Simulation summary

## Bi2SbTe3 in P3m1, #156, Sb_{Bi}^0 (site 4 of 4), 36-atom supercell
HSE06@PBE results
calculated HOMO-LUMO gap: 0.109 eV

## MgPd5P in P4/mmm, Cd substituting for Mg, 1 in 4
PET-OMat-S (machine-learned potential) results
substitution energy: 0.96 eV

## TiSnSe4 in P-3m1, #164
DFT-LDA results
average DOS within approximately ±0.4 eV of the Fermi level: 0.302 states/eV per atom

## R8 germanium, (11-20) surface plane, H-capped slab of thickness 12.5 Å
GGA-PBE results
E_vac − E_CBM: 4.10 eV